DFT results

r²SCAN with semicore states predicts that an O atom (bonded to 2 In and 1 Ga at 1.86 to 2.21 Å) in non-crystalline InGaZnO$_4$ (defect-free, melt-quenched sample 5) (remark: such values missed their lab check; a learned potential made the glass) has a C_Q (e²qQ/h) of ¹⁷O of 4.39 MHz.